At the SevenNet-0 (machine-learned potential) level, ScRhAu2 (I4/mmm) (remark: doubtful: it relaxed to a cell whose proportions differ from the given one's by over 8%) shows a GH of 21.84 GPa, a Hill Young's modulus EH of 62.13 GPa, a single-crystal elastic constant C11 of 155.8 GPa, a single-crystal elastic constant C12 of 128.1 GPa, a single-crystal elastic constant C13 of 117.0 GPa and a single-crystal elastic constant C33 of 167.1 GPa.
At the WC level, Cd3Mg2S4Se (Imm2) (remark: doubtful: it includes the strain energy of another functional's geometry) shows a formation energy from the elements of -0.9 eV/atom.
According to rMS-RPBEl, the (10-10) facet of hexagonal IrSc6Sb2 (P-62m, no. 189) (d_slab = 19.8 Å) has a computed bandgap energy of 0.0 eV.
According to SevenNet-0 (machine-learned potential), a Zn_Mg× center (12-fold site) in tetragonal ZnScMg2 (P4mm, no. 99) (vs. pure elements, 32 atoms/cell) (remark: doubtful: it relaxed to a cell whose proportions differ from the given one's by over 8%) has a formation enthalpy of -0.2 eV.